monoclinic HfO2 [P21/c], Nb on Hf's site next to Si on Hf's site, charge 0, spin 1/2, about C1 symmetry, nucleus: Hf with 7 O at 2.05 to 2.25 Å, 3.42 Å from the atom with the most spin | PBEsol on HSE06 geometries (remark: hardly checked against measurements for such a metal; the isotropic part lacks core polarization) | ¹⁷⁷Hf isotropic hyperfine parameter a_iso 17.1 MHz | axial part (A∥ − A_iso)/2 of the ¹⁷⁷Hf hyperfine tensor -0.38 MHz